Computed values

At the DFT-r2SCAN level, a Ga atom (bonded to 5 O; to 4 O without the defect; 2.42 Å from the defect) at interstitial H (charge -1; as a hydroxyl; nearest metals Zn at 2.4 Å, Ga at 2.4 Å, Zn at 2.6 Å, Ga at 2.9 Å and Zn at 3.2 Å) in amorphous 1:3:6 indium-gallium-zinc oxide (remark: such values missed their lab check; a learned potential made the glass; it may ionize in a larger cell; metals trap two of the electrons, and in HSE06 such forms are almost never as stable as charge +1) shows a quadrupole coupling C_Q of ⁷¹Ga of 19.7 MHz and a field-gradient asymmetry η of 0.53.
At the r2SCAN-D4//ωB97X-D3(BJ) level, the gas-phase dissociation SiF4(NHMe2) → SiF4 + HNMe2 (remark: not checked against measurements) shows a bond dissociation energy at 0 K of 0.57 eV.
According to rev-vdW-DF2, Ta_5 cluster on the clean α-Al$_2$O$_3$(0001) surface (not reacted with the substrate) (remark: the same calculation in r2SCAN+rVV10 missed its lab check; the flat form isn't level) has an energy of the heaped or upright form less the flat-lying form of -0.26 eV.
At the DFT-HSE06 level, $\mathrm{H_{i}}$-$\mathrm{Cl_{O}}$ in monoclinic ZrO$_2$ (energetically preferred configuration in each charge state) (remark: not checked against measurements) shows a relaxation volume (charge +2, Fermi level at the valence band top) of 5.8 Å³, a relaxation volume (charge +2, Fermi level at the conduction band bottom) of 4.7 Å³, a slope of the formation energy with tensile biaxial strain in the (001) plane (charge +2, Fermi level at the valence band top) of -219 meV/% and a slope of the formation energy with tensile strain under uniaxial stress along [100] (charge +2, Fermi level at the valence band top) of 36 meV/%.
At the rev-vdW-DF2 on r2SCAN+rVV10 geometries level, one CO molecule in amorphous hydrogenated silicon carbonitride (a-SiCN:H) containing 39 at.% hydrogen (Si$_{36}$N$_{22}$C$_{28}$H$_{54}$ model) (lowest-energy site in one cell, centered 2.22 Å from the nearest atom of the pristine glass, shortest contact O–H 2.52 Å) (remark: not checked against measurements; the glass is a bond-switching model; for the intact gas, which may also react with the glass) shows a solution energy (from the free gas, negative if bound) of -0.18 eV.
At the rev-vdW-DF2 level, CH3C(CH2)CH3 adsorbed on W(110) shows a shortest bond from adsorbate C to surface W of 2.21 Å, a shortest bond from adsorbate H to surface W of 2.08 Å, a C-H bond length within the adsorbate of 1.16 Å and a longest C-C bond length within the adsorbate of 1.52 Å.
At the r2SCAN+rVV10//rev-vdW-DF2 level, SiHN(CH$_3$)$_2$* → SiN(CH$_3$)$_2$* + H* on the Si-terminated NiSi$_2$(111) surface (remark: the same calculation in rev-vdW-DF2 missed its lab check) shows an activation barrier from the adsorbed reactant of 0.59 eV.
According to PBEsol + transition-state theory with r2SCAN vibrations, the $\mathrm{V_{Ni}}$ defect in NiAl$_3$ (No. 62) (remark: the same calculation in r2SCAN missed its lab check on diffusion in compounds; a lower path may exist) has a log10 of the defect's own diffusion coefficient in cm²/s at 300 °C (along c) of -23.2.